{"formula": "Sc2TaFe2", "sg": "Cmmm", "xc": "r2SCAN+rVV10", "calculated electronic band gap [eV]": 0.00}
{"formula": "ZrMoSe2Te2", "sg": "P-3m1", "xc": "rev-vdW-DF2", "calculated electronic band gap [eV]": 0.00}
{"formula": "Ba₂MnS₃", "sg": "Pnma, #62", "xc": "PBEsol+DMFT", "remark": "not the ground state", "calculated electronic band gap [eV]": 2.40}
{"formula": "Li2CdSiS3Te", "sg": "Cm", "xc": "B3LYP", "calculated electronic band gap [eV]": 2.99}
{"formula": "La2LiAuIn4", "sg": "Amm2", "xc": "AM05", "calculated electronic band gap [eV]": 0.00}
{"formula": "Sc₃Sn", "sg": "Pm3̄m, #221", "xc": "HSEsol", "calculated electronic band gap [eV]": 0.00}
{"formula": "MgCd₂Zn₃Te₆", "sg": "Cm, #8", "case": "(010) in-plane biaxial strain of -2.25%", "xc": "GW (G0W0@r2SCAN)", "calculated electronic band gap [eV]": 2.06}
{"formula": "SnTe", "sg": "Pnma, #62", "case": "[010]–[001] shear strain: +5.4%", "xc": "rev-vdW-DF2", "calculated electronic band gap [eV]": 0.00, "measured": "unstrained SnTe (phase not stated): band gap = 0.3 eV (4 K, approximate)"}
{"formula": "Ta₂MoWSi₂C₆", "sg": "Cm, #8", "case": "(001) biaxial strain, ε_∥ = +2.4%, ε_⊥ = 0", "xc": "HSE06 hybrid DFT", "calculated electronic band gap [eV]": 0.00}
{"formula": "RuCoPbO₆", "sg": "P312, #149", "xc": "r2SCAN-L", "calculated electronic band gap [eV]": 0.00}
{"formula": "TiMoTaC3", "sg": "P3m1", "case": "at 8 GPa", "xc": "HSE06 hybrid DFT", "calculated electronic band gap [eV]": 0.00}
{"formula": "scheelite-type BaWO4", "sg": "I41/a", "case": "+2% biaxial strain in the (100) plane", "xc": "HSE06 hybrid DFT", "calculated electronic band gap [eV]": 6.31}
{"formula": "Ti₂Br₃ClI₂", "sg": "Pm, #6", "case": "[001]–[010] shear strain: +4.5%", "xc": "HSE06+D3", "calculated electronic band gap [eV]": 1.59}
{"formula": "C₂H₈FN₄O₄P", "sg": "Cc, #9", "xc": "DD-RSH-CAM", "calculated electronic band gap [eV]": 9.63}
{"formula": "TaOsAgO6", "sg": "P312", "case": "+2% biaxial strain in the (0001) plane, other dimensions held", "xc": "r2SCAN meta-GGA", "calculated electronic band gap [eV]": 0.00}
{"formula": "Sn₃HfSSe₇", "sg": "Cm, #8", "xc": "r2SCAN meta-GGA", "calculated electronic band gap [eV]": 0.21}